First-principles data

rhombohedral yttrium chromium fluoride YCrF6 (space group R-3), (0001) biaxial strain, ε_∥ = -4.5%, ε_⊥ = 0 by WC -> highest spin moment of any atom 2.691 μB
trigonal indium manganese gallium fluoride InMnGaF6 (space group P312), (0001) plane strained biaxially by -1.5% by PBEsol0 -> highest spin moment of any atom 4.434 μB, strain-induced change in total energy 2.245 meV/atom, average in-plane stress (σ_xx + σ_yy)/2 (tensile > 0) -1.454 GPa
tetragonal silver uranium oxide Ag3UO4 (space group I4/mmm) by LDA+U -> highest spin moment of any atom 1.089 μB
rhombohedral nickel tin oxide NiSnO3 (space group R3c) by LDA (remark: not the ground state) -> highest spin moment of any atom 1.515 μB